Q: What does r2SCAN+rVV10 shifted to the HSE06 gap give for orthorhombic Cs2Na2TiTe4 (C222, #21)?
A: The refractive index at 589 nm (along a) is 2.59, the refractive index at 589 nm (along b) is 2.58 and the refractive index at 589 nm (along c) is 2.42.

Task: estimate the r2SCAN shifted to the HSE06 gap result for La3BeCrS7 (P63).
Answer: refractive index at long wavelengths 2.57, electronic permittivity 6.61, refractive index at 589 nm 2.83, birefringence at long wavelengths 0.030, birefringence at 589 nm 0.093 and onset of direct absorption at 1 per μm 2.24 eV

Task: estimate the r2SCAN result for tetragonal CaScAu4 (P4/mmm, #123).
Answer: nearest neighbours (Au–Au) 2.83 Å, nearest neighbours (Sc–Au) 2.91 Å and nearest neighbours (Ca–Au) 3.01 Å

Q: What does r2SCAN give for orthorhombic Ga5Bi (Cmmm, #65)?
A: The electrons per atom (filled shells, Bi 6p) is 2.8 and the band centre from the Fermi level (filled shells, Bi 6p) is -3.09 eV.

Task: estimate the r2SCAN result for Ni3RhPt2 (P4/mmm).
Answer: shear modulus 103 GPa, Young's modulus 270 GPa, Poisson ratio 0.31, density 14.3 g/cm³, hydrostatic bulk modulus 234 GPa and universal anisotropy index 0.52

Q: What does r2SCAN give for La2SnGe (P21/m)?
A: The elastic constant (C44) is 60.1 GPa, the elastic constant (C55) is 37.9 GPa, the elastic constant (C66) is 29.1 GPa, the elastic constant (C15) is -7.5 GPa, the elastic constant (C25) is 12.1 GPa and the elastic constant (C35) is 2.9 GPa.

Q: What does r2SCAN give for orthorhombic Y4Ni3Rh (Pmm2, #25)?
A: The electrons per atom (filled shells, Y 4d) is 2.0, the band centre from the Fermi level (filled shells, Y 4d) is -2.09 eV, the electrons per atom (filled shells, Ni 3d) is 8.9, the band centre from the Fermi level (filled shells, Ni 3d) is -1.80 eV, the electrons per atom (filled shells, Rh 4d) is 8.5 and the band centre from the Fermi level (filled shells, Rh 4d) is -2.51 eV.

Q: What does r2SCAN+U give for monoclinic RaFeF6 (C2/m, #12)?
A: The field gradient Vzz (Ra) is -14.2 ×10²¹ V/m², the field gradient's asymmetry (Ra) is 0.69, the field gradient Vzz (Fe) is 8.24 ×10²¹ V/m² and the field gradient's asymmetry (Fe) is 0.06.